At the r2SCAN level, V3Rh2Ir3 (space group Immm) shows a log moment slope with log volume of 6.35 and a hydrostatic bulk modulus of 283 GPa.

According to r2SCAN, LaRhPtGe2 (space group P4/nmm) has an elastic constant (C11) of 217 GPa, an elastic constant (C12) of 91.2 GPa, an elastic constant (C13) of 114 GPa, an elastic constant (C33) of 190 GPa, an elastic constant (C44) of 67.4 GPa and an elastic constant (C66) of 58.5 GPa.